| formula | space group | theory | remark | result |
|---|---|---|---|---|
| KNaCu<sub>2</sub>Br<sub>4</sub> | I222 | r2SCAN meta-GGA | - | m<sub>h</sub>* (harmonic average over directions) 1.247 m_e |
| InCdBiCl<sub>6</sub> | P312 | r²SCAN+SOC | - | m<sub>h</sub>* (harmonic average over directions) 0.860 m_e |
| NaLaIn2I6 | R3 | r2SCAN meta-GGA | - | m<sub>h</sub>* (harmonic average over directions) 1.343 m_e |
| GaAlB<sub>2</sub>P<sub>4</sub> | Cm | DFT (PBEsol) | - | m<sub>h</sub>* (harmonic average over directions) 0.291 m_e; modulus of rigidity (Hill average) 79.95 GPa; modulus of elasticity (Hill average) 195.1 GPa; Poisson's ratio from the Hill-averaged bulk and shear moduli 0.220; H<sub>V</sub> (empirical estimate) 12.07 GPa |
| Cu2ZnCl4 | P-42m | DFT (PBEsol) | - | m<sub>h</sub>* (harmonic average over directions) 1.553 m_e; modulus of rigidity (Hill average) 11.53 GPa; modulus of elasticity (Hill average) 30.62 GPa; elastic constant C<sub>11</sub> 38.39 GPa; elastic constant C<sub>12</sub> 22.98 GPa |
| YScO<sub>4</sub> | Cm | r2SCAN meta-GGA | doubtful | m<sub>h</sub>* (harmonic average over directions) 1.940 m_e |
| gallium vanadate | Cmcm | r²SCAN+D3(BJ) | - | m<sub>h</sub>* (harmonic average over directions) 1.764 m_e |
| Ag2HgGeS4 | I-4 | optB88-vdW | doubtful: the gap is so narrow that the bands may be inverted | m<sub>h</sub>* (harmonic average over directions) 0.147 m_e |
| Ca<sub>2</sub>AgAlS<sub>4</sub> | I-42m | v2-sregTM | - | m<sub>h</sub>* (harmonic average over directions) 1.853 m_e |
| Ba3Sr3S2Se4 | Cm | MGGAC | - | m<sub>h</sub>* (harmonic average over directions) 0.651 m_e |
| ordered Sr<sub>0.75</sub>Ca<sub>0.25</sub>O | P-43m | r²SCAN+D4 | - | m<sub>h</sub>* (harmonic average over directions) 2.451 m_e; max. Γ phonon freq. (computed cell) 437.4 1/cm; ΔH<sub>mix</sub> relative to CaO (F-43m) and SrO (F-43m) 9.690 meV/atom |
| SrBaNI | P-3m1 | TM | doubtful | m<sub>h</sub>* (harmonic average over directions) 3.917 m_e |
| BeCd<sub>2</sub>ZnTe<sub>4</sub> | R3m | DFT (PBEsol) | - | m<sub>h</sub>* (harmonic average over directions) 0.220 m_e; modulus of rigidity (Hill average) 18.78 GPa; modulus of elasticity (Hill average) 49.60 GPa; elastic constant C<sub>11</sub> 70.68 GPa; elastic constant C<sub>12</sub> 30.96 GPa |
| Cd<sub>3</sub>Ga<sub>3</sub>Sb<sub>3</sub>Se<sub>2</sub>S | Cm | mBEEF | - | m<sub>h</sub>* (harmonic average over directions) 0.101 m_e |
| Ba<sub>2</sub>Sc<sub>2</sub>O<sub>5</sub> | C2/m | DFT (PBEsol) | doubtful | m<sub>h</sub>* (harmonic average over directions) 1.946 m_e |
| Rb2KIrBr6 | Fm-3m | DFT (PBEsol) | - | m<sub>h</sub>* (harmonic average over directions) 2.201 m_e; elastic constant C<sub>11</sub> 44.50 GPa; elastic constant C<sub>12</sub> 5.10 GPa; elastic constant C<sub>44</sub> -0.14 GPa; max. Γ phonon freq. (computed cell) 233.8 1/cm |